Simulation summary

We ran DFT (r2SCAN) on LaMg$_5$In$_7$ (space group Imm2) and found that its mean Bader basin volume V$_{Bader}$ of La is 26.9 Å^3, its mean Bader basin volume V$_{Bader}$ of Mg is 7.9 Å^3 and its mean Bader basin volume V$_{Bader}$ of In is 35.9 Å^3.